With the study of adsorption in HSE06 (starting from r2SCAN's structures), we obtain for the (100) surface of Cu2SiS3 (space group Imm2) an adsorption energy E_ads of O at the HSE06 level of 1.64 eV.